Calculated properties

With r²SCAN, we obtain for a (001) slab of AuAsTe [C2/m] (d_slab = 6.6 Å) a surface energy of 0.11 J/m².
Calculations on the (110) surface of SrNi2In2 [C2/m] (11.4 Å film) with MACE-MPA-0 (machine-learned potential) yield a surface energy of 0.78 J/m².
With PBEsol, we obtain for the (110) surface of MgRh5Zn4 [P4/mmm] (4.2 Å film) a surface energy of 1.87 J/m².
With HISS, we obtain for the (010) surface of Ba2Pt2In [C2/c] (9.3 Å film) (remark: doubtful: it includes the strain energy of another functional's geometry) a surface energy of 0.79 J/m².
With r²SCAN, we obtain for the (110) surface of CdSn4Te5 [I4] (20.9 Å film) a surface energy of 0.22 J/m².
Calculations on a (100) slab of Ag4Al3 [Immm] (d_slab = 4.6 Å) with EAM (force field) yield a surface energy of 1.17 J/m².
Calculations on a (010) slab of ordered CdSe0.6Te0.4 [R3m] (d_slab = 8.8 Å) with PET-MAD-S 1.6 (machine-learned potential) yield a surface energy of 0.30 J/m².
With r²SCAN, we obtain for a (001) slab of Ag8Sn [I4/mmm] (d_slab = 6.1 Å) a surface energy of 0.93 J/m².
With MEAM (force field), we obtain for the (110) surface of CoPd2 [Immm] (10.9 Å film) a surface energy of 1.68 J/m².
With PBEsol, we obtain for the (010) surface of TiVS3 [P21/m] (9.7 Å film) a surface energy of 1.01 J/m².
Calculations on a (11-20) slab of Nb4GeC2Sb [P-6m2] (d_slab = 6.5 Å) with r²SCAN yield a surface energy of 2.07 J/m².
With HISS, we obtain for a (10-11) slab of TiAl [R-3m] (d_slab = 10.0 Å) (remark: doubtful: it includes the strain energy of another functional's geometry) a surface energy of 1.67 J/m².
Calculations on the (311) surface of NiSi2 [Fm-3m] (4.9 Å film) with HSE06 (remark: doubtful: it includes the strain energy of another functional's geometry) yield a surface energy of 1.62 J/m².
With WC, we obtain for a (111) slab of Ti3Ga [Pm-3m] (d_slab = 11.5 Å) (remark: doubtful: it includes the strain energy of another functional's geometry) a surface energy of 2.14 J/m².
With r²SCAN, we obtain for the (010) surface of MgBeCd2Te4 [Cm] (4.4 Å film) a surface energy of 0.23 J/m².
With LDA, we obtain for a (11-20) slab of SrBeSbH [P3m1] (d_slab = 8.4 Å) (remark: doubtful: it includes the strain energy of another functional's geometry) a surface energy of 0.95 J/m².
With PET-OMat-S (machine-learned potential), we obtain for the (110) surface of Fe5Pt2PdNi2 [Pmmm] (4.3 Å film) a surface energy of 1.78 J/m².
With PBEsol, we obtain for a (11-20) slab of Nb4SnC2P [P-6m2] (d_slab = 6.5 Å) a surface energy of 2.52 J/m².
With LDA (VWN), we obtain for a (110) slab of ScNi5Al4 [P4/mmm] (d_slab = 8.2 Å) (remark: doubtful: it includes the strain energy of another functional's geometry) a surface energy of 1.79 J/m².
With optB86b-vdW, we obtain for a (11-20) slab of RuRh2 [P-3m1] (d_slab = 6.7 Å) (remark: doubtful: it includes the strain energy of another functional's geometry) a surface energy of 3.05 J/m².
With PBEsol, we obtain for the (110) surface of CrTaC2 [P4/mmm] (6.5 Å film) a surface energy of 1.63 J/m².
With HSE06, we obtain for a (110) slab of V3W2Al [P4/mmm] (d_slab = 8.8 Å) (remark: doubtful: it includes the strain energy of another functional's geometry) a surface energy of 2.87 J/m².
With PBEsol, we obtain for a (101) slab of Ba4Sr4Ca5 [I4/m] (d_slab = 5.5 Å) a surface energy of 0.44 J/m².
Calculations on a (100) slab of TiNbSb [I4mm] (d_slab = 8.8 Å) with LDA (remark: doubtful: it includes the strain energy of another functional's geometry) yield a surface energy of 2.00 J/m².
Calculations on a (001) slab of CaAuAl2 [Cmcm] (d_slab = 14.0 Å) with r²SCAN yield a surface energy of 1.38 J/m².
With r²SCAN, we obtain for a (100) slab of Ti5PdSb2 [I4/mcm] (d_slab = 10.4 Å) a surface energy of 1.49 J/m².
Calculations on a (110) slab of MnGaSi [I4/mmm] (d_slab = 8.3 Å) with PBEsol yield a surface energy of 1.90 J/m².
With PET-OMAD-S (machine-learned potential), we obtain for a (100) slab of MgCu5 [C2/m] (d_slab = 11.6 Å) a surface energy of 1.85 J/m².
With HSE06, we obtain for a (110) slab of HfPtCuIn [F-43m] (d_slab = 6.8 Å) (remark: doubtful: it includes the strain energy of another functional's geometry) a surface energy of 1.61 J/m².
With r²SCAN+rVV10, we obtain for a (11-20) slab of GaAl3P2As2 [P3m1] (d_slab = 3.9 Å) a surface energy of 0.80 J/m².
Calculations on the (010) surface of Pd3Ag2Sn [Cmmm] (12.3 Å film) with vdW-DF (remark: doubtful: it includes the strain energy of another functional's geometry) yield a surface energy of 1.00 J/m².
With r²SCAN, we obtain for the (110) surface of TaW2Mo [F-43m] (4.5 Å film) a surface energy of 3.16 J/m².